compound; system; method; result
monoclinic zirconia; complex formed by a substitutional Nb impurity at the Zr site and a substitutional Cl impurity at the O site, net charge +1, electron spin 1/2, host O site with 3 bonds to Zr averaging 2.09 Å, symmetry close to C1; DD-PBE0 on HSE06 geometries; "summed spin population Σρ(Cl) 0.02 electrons; summed spin population Σρ(Nb) 0.73 electrons; summed spin population Σρ(O) 0.20 electrons; summed spin population Σρ(Zr) 0.05 electrons"
monoclinic gallium oxide; complex formed by a substitutional Zn impurity at the Ga site and a substitutional Cl impurity at the O site, charge state +1, S = 1/2, at the Ga site coordinated by 4 O (mean bond length 1.84 Å) and the O site coordinated by 3 Ga (mean bond length 1.91 Å), approximately C1 symmetry; PBEsol on HSE06 geometries; "summed spin population Σρ(Cl) 0.01 electrons; summed spin population Σρ(Ga) -0.01 electrons; summed spin population Σρ(O) 1.00 electrons; summed spin population Σρ(Zn) 0.01 electrons"